compound & system & functional & remark & net μ$_{spin}$ per cell [μB] \\
\hline
delafossite copper indium oxide & point defect Hg$_{In}$, 1/7 substitution & DFT (PBEsol) & doubtful & 1 \\